Simulation summary

cubic AmCuCs2Br6 (Fm-3m, no. 225) | r2SCAN+rVV10 | net magnetization: 0.60 μ_B/atom
ZrTi2Te (Cmcm) | DFT-r2SCAN | net magnetization: 0.00 μ_B/atom